First-principles data

Ir2Al8Ge(010) surface [C2/m, no. 12], 7.1 Å film; r2SCAN+SOC; vacuum work function: 4.34 eV
LaRhGe [I41md, no. 109]; PET-OMAD-S (machine-learned potential) (remark: doubtful: it relaxed to a cell whose proportions differ from the given one's by over 8%); Voigt–Reuss–Hill shear modulus: 10.23 GPa; VRH-averaged elastic modulus E: 29.62 GPa; stiffness matrix element C11: 105.4 GPa; stiffness matrix element C12: 76.57 GPa; stiffness matrix element C13: 106.8 GPa; stiffness matrix element C33: 155.5 GPa